Simulation summary

Formula & Theory & Remark & Φ$_{Bn}$ [eV] & Φ$_{Bp}$ [eV] \\
\hline
cubic CdSe(110) contacted by ZrMo$_2$(110) & r²SCAN+rVV10 with HSE06 band edges & this method failed a lab check: a barrier's change between two metals on one substrate & -0.312 & 1.70 \\
RbLuO$_2$(10$\bar{1}$1) contacted by Ni$_3$Sn$_4$(100) & r²SCAN+rVV10 with HSE06 band edges & this method failed a lab check: a barrier's change between two metals on one substrate & 1.79 & 3.38 \\
tetragonal ZrO$_2$(001) contacted by ZrB$_2$(11$\bar{2}$0) & r²SCAN+rVV10 with HSE06 band edges & this method failed a lab check: a barrier's change between two metals on one substrate & 1.68 & 4.02 \\
Ru$_2$Si contact on GaSb(100) & r²SCAN with HSE06 band edges & this method failed a lab check: a barrier's change between two contacts on one III–V crystal; this method failed a lab check: a barrier's change between two nitrides or other such compounds on Si or Ge & 0.383 & 0.155 \\